tetragonal P42/nmc HfO2 with Al substituting 6.25% of the cation sites and H substituting 3.12% of the anion sites, stress-free, one quasi-random Hf30Al2O62H2 cell by DFT (PBEsol) (remark: not checked against measurements) => shortest edge length of the pseudo-cubic unit cell 5.023 Å, bpc (apc ≤ bpc ≤ cpc) 5.035 Å, max(apc, bpc, cpc) 5.170 Å
gallium arsenide, complex formed by a boron dopant on a gallium site and antisite arsenic on the gallium sublattice, charge +1, spin 1/2, about Cs symmetry, nucleus: Ga with 4 As at 2.45 to 2.46 Å, 10.52 Å from the atom with the most spin by r2SCAN on HSE06 geometries (remark: the isotropic part lacks core polarization; in a test radical the isotropic part was over 25% off the all-electron value) => Fermi contact term for ⁶⁹Ga 49.4 MHz, ⁶⁹Ga anisotropic hyperfine parameter b (A∥ = a + 2b) 2.21 MHz
W monomer on Cu(111) with a quarter of the first-layer atoms replaced by Co by transition-state theory on r2SCAN+rVV10 (remark: not checked against measurements; the adatom is metastable, as it's lower once it enters or rearranges the surface; the added element's arrangement is assumed; the prefactor is assumed, and may be tenfold off) => single-path hopping rate in the most favorable direction at 25 °C 4.5e-05 s⁻¹, single-path hopping rate in the most favorable direction at 100 °C 0.16 s⁻¹, single-path hopping rate in the most favorable direction at 250 °C 1900 s⁻¹, single-path hopping rate in the most favorable direction at 400 °C 360000 s⁻¹
gallium nitride, lead dopant on a gallium site, charge 0, spin 1/2, about C3v symmetry, nucleus: N with 3 Ga at 1.92 to 1.93 Å and 1 Pb at 2.23 Å, 3.66 Å from the atom with the most spin, mean of 3 alike by DD-PBE0 on HSE06 geometries => a_iso(¹⁴N) 50.9 MHz, ¹⁴N anisotropic hyperfine constant b (A∥ = a + 2b) 8.60 MHz, ¹⁴N nuclear quadrupole coupling constant 0.06 MHz, net unpaired spin inside the atomic Voronoi polyhedron 0.167 electrons
Mo in Im-3m, solute Ga on the (110) surface, unreconstructed, with the step along [1-11], on the vicinal (5 4 -1) surface with terraces 11.5 Å wide, one Ga per 8.1 Å of step, with Ga in place of a top-layer Mo atom at the step's foot by DFT (PBEsol) (remark: converged only to about 0.04 eV) => ΔΦ relative to the clean surface -0.02 eV
zirconium carbide in #225, Ir dissolved, rich limits set by the pure elements or spontaneous vacancies, ignoring other compounds by PBEsol on r2SCAN geometries (remark: not checked against measurements) => equilibrium interstitial diffusion activation energy Q in the Zr-rich limit, measured from its lowest-energy site 5.17 eV, equilibrium interstitial diffusion activation energy Q in the C-rich limit, measured from its lowest-energy site 6.13 eV
bare MgO(100), ligand transfer O* + TaF5 → O-TaF4* + F*, which hands F to a top Mg atom (originally bonded to 5 O), 1.41 nm² cell by r2SCAN+rVV10 (remark: the saddle may be that of another motion) => change in zero-point energy from the adsorbed state to the transition state -0.02 eV, ZPE(TS) − ZPE(separated reactants) 0.02 eV
h-BN-like bulk AlN (layers kept flat) with 18.8% of the cations replaced by Be and 6.25% of the N atoms removed for charge compensation, stress-free, one quasi-random Al39Be9N45 cell by DFT (PBEsol) (remark: not checked against measurements) => energy relative to the wurtzite phase 147.6 meV per formula unit
amorphous In-Ga mixed oxide with a molar In-to-Ga ratio of 1:2, In atom (bonded to 5 O and 1 H; to 5 O without the defect; 2.45 Å from the defect) at interstitial H (charge -1; as H on metal; nearest metals Ga at 1.7 Å, In at 1.9 Å, In at 2.4 Å, Ga at 2.9 Å and Ga at 3.4 Å) by LAK on r2SCAN geometries (remark: such values missed their lab check, which had only other elements; a learned potential made the glass; usually not the lowest form at this charge) => indium-115 quadrupolar coupling C_Q -189 MHz
interstitial C near the interface of nitrided SiO2 on the polar faces of 4H-SiC, 5.5 Å into the amorphous SiO2 from interface 1, the Si face, (0001), of 4H-SiC against nitrided SiO2, bonded to 1 O + 1 Si at charge +2, bonded to 1 O + 2 Si at charge -1 by HISS (remark: one site in one model; includes a wider rearrangement of the stack; the defect moves or rebonds away from this site; the same calculation in HSE06 missed its lab check) => 0/-1 trap level above the valence band edge of 4H-SiC 3.51 eV
cubic yttrium oxide, complex formed by a germanium dopant on an yttrium site and a fluorine dopant on an oxygen site, charge -2, on the Y site with 6 O at 2.25 to 2.33 Å, atom: F with 3 Y at 2.20 to 2.38 Å and 4 O at 2.75 to 2.82 Å, part of the defect by PBEsol ΔSCF on r2SCAN geometries (remark: such values missed their lab check, which had only other elements) => F 1s core-level shift with respect to F_O in the +1 charge state -1.70 eV
bare Ni(111) surface, ordered monolayer of the thiol C6HF5S (R-SH → RS* + ½ H2, R = pentafluorophenyl), 3.85 molecules per nm², 2 per cell by rev-vdW-DF2 (remark: this kind of calculation missed its lab check; such changes were mostly too negative) => ΔWF upon coating -0.09 eV
tetragonal strontium titanate in #140, silver dopant on a titanium site, charge 0, spin 1/2, about C1 symmetry, nucleus: O with 1 Ti at 1.96 Å, 1 Ag at 1.99 Å and 3 Sr at 2.62 to 2.82 Å, 1.99 Å from the atom with the most spin by hybrid DFT (HSE06) (remark: this charge is never the stable one; some of the distortion may be the host's own) => ¹⁷O A-tensor eigenvalue of smallest magnitude -8.99 MHz, intermediate-magnitude principal value of the ¹⁷O hyperfine tensor -9.01 MHz, largest-magnitude principal value of the ¹⁷O hyperfine tensor -26.9 MHz, core correction A1c to the ¹⁷O Fermi-contact hyperfine coupling 4.54 MHz
N6Ta5 in #193, platinum dopant on a nitrogen site by DFT (r2SCAN) => net Bader charge of platinum -0.71 e, magnetic moment on the Pt atom 0 μ_B, relaxation volume ΔV_rel 8.5 Å^3, nearest Pt–N separation 2.39 Å, nearest Pt–Ta separation 2.54 Å
the gas-phase dissociative electron attachment e⁻ + SiMe3(OtBu) → SiMe2(OtBu) + CH3⁻ by CCSD(T)//ωB97X-D3(BJ) (remark: not checked against measurements) => thermochemical threshold Eth(0 K) 3.90 eV
amorphous In-Ga mixed oxide with a molar In-to-Ga ratio of 1:1, O atom (bonded to 3 In and 1 Ga at 2.09 to 2.26 Å), defect-free, quenched sample 6 by DFT (r2SCAN) (remark: such values missed their lab check; a learned potential made the glass; the sign means little, as η is near 1) => ¹⁷O quadrupolar coupling constant C_Q -2.09 MHz, quadrupolar asymmetry 0.98
the reaction RuCl4* → RuCl3* + Cl* on Al-terminated RuAl(100) precovered with 4.7 C2H5 per nm², 1.07 nm² cell by harmonic transition-state theory on RPBE//rev-vdW-DF2 (remark: the layer rearranges into a higher form than its reference, and a lower one may exist; the barrier may be too high, as the path starts above the reactants' lowest state; may be too fast, as any rise to the separated fragments isn't counted) => log10 of the forward rate constant in s⁻¹ at 200 °C 11.4, log10 of the forward rate constant in s⁻¹ at 300 °C 11.8, log10 of the forward rate constant in s⁻¹ at 400 °C 12.0
post-reaction adduct of the vapor-phase protonolysis Nb(N(CH3)2)5 + HI → Nb(N(CH3)2)4I + HN(CH3)2, singlet by PBE0-D3(BJ)//ωB97X-D3(BJ) (remark: not checked against measurements) => ΔH(298 K) relative to separated reactants -142.5 kJ/mol
aluminum nitride, complex formed by an aluminum vacancy defect and a scandium dopant on an aluminum site, net spin 2 μB at charge -1 and 1 μB at charge -2 by hybrid DFT (HSE06) (remark: such values missed their lab check) => E(q = -1, Req of q = -2) − E(q = -1, Req of q = -1) 0.71 eV, SHR in charge state -1, from the geometry of charge state -2 12, effective vibrational quantum ħΩ at charge -1 along the generalized coordinate Q between charge states -1 and -2 51 meV, E(q = -2, Req of q = -1) − E(q = -2, Req of q = -2) 0.72 eV, SHR in charge state -2, from the geometry of charge state -1 11, effective vibrational quantum ħΩ at charge -2 along the generalized coordinate Q between charge states -1 and -2 54 meV
amorphous Ga-Zn mixed oxide with a molar Ga-to-Zn ratio of 1:2, Ga atom (bonded to 4 O; 2.46 Å from the defect) at interstitial H (charge -1; as H on metal; nearest metals Zn at 1.6 Å, Zn at 2.0 Å, Zn at 2.4 Å, Ga at 2.5 Å and Ga at 2.9 Å) by HSE06 on r2SCAN geometries (remark: such values missed their lab check; a learned potential made the glass; usually not the lowest form at this charge; includes a lasting rearrangement of the glass) => gallium-71 quadrupolar coupling C_Q 23.2 MHz
amorphous In-Zn oxide (In:Zn = 1:5), O atom (bonded to 4 Zn at 1.89 to 2.05 Å), defect-free, quenched sample 5 by DFT (r2SCAN) (remark: such values missed their lab check; a learned potential made the glass) => ¹⁷O quadrupolar coupling constant C_Q -1.88 MHz, quadrupolar asymmetry 0.84
a free-standing (010) film of 10 cation layers cut from θ (C2/m) Al2O3, indexed on a 11.8 × 2.9 × 5.6 Å cell, with 6 H2O taken up on each face per 64 Å² cell by LDA on r2SCAN+rVV10 geometries (remark: the same calculation in r2SCAN+rVV10 missed its lab check) => surface energy per unit area (mean of both faces, relative to the crystal and free H2O at 0 K) -0.80 J/m2, energy of adsorption on the initially bare film, per H2O (negative when energetically favoured) -1.870 eV
(001)-oriented polar orthorhombic ZrO2 (space group Pca2_1) between short-circuited (110)-oriented tungsten electrodes, 8 cation planes thick, bcc W strained to fit the film, abrupt single-domain model, polarization counted from cubic fluorite, with 1 O removed for each outermost cation at its top interface, polarized toward the top interface by LDA on r2SCAN+rVV10 geometries (remark: the same calculation in HSE06 missed its lab check) => EC − EF at the interface that the polarisation points away from 1.12 eV, Schottky barrier for electrons ΦBn (P toward the contact) 0.36 eV, hole Schottky barrier height with polarization pointing away from the interface 2.70 eV, φBp at the interface where P points from the film into the electrode 3.46 eV
Q³ α-cristobalite SiO2(101) surface (4.9 SiOH nm⁻²), band of the umbrella of CH3 bonded to C (6 modes per cell) at the reacting site after the step O-H* + Hf(OiPr)4 → O-Hf(OiPr)3* + iPrOH, 1.6 nm² cell by rev-vdW-DF2 (remark: such values missed their lab check in r2SCAN+rVV10; the product may have lower forms) => mean harmonic wavenumber weighted by IR intensity 1351 cm⁻¹